{"compound": "(100) Co2Ni3Cu2 surface", "space_group": "I4mm, tetragonal", "system": "3.7 Å thick layer", "method": "PBEsol", "net magnetization [μB per atom]": 0.85}
{"compound": "Y2MnGa3", "space_group": "P63/mmc", "method": "r2SCAN+rVV10", "net magnetization [μB per atom]": 0.57}